Computed values

With PBEsol, we obtain for 4H-SiC (+1% [0001] uniaxial strain) a static dielectric constant ε<sub>0</sub> of 11. In the lab, unstrained SiC (4H, P63mc) shows a static permittivity of 9.66 (300 K).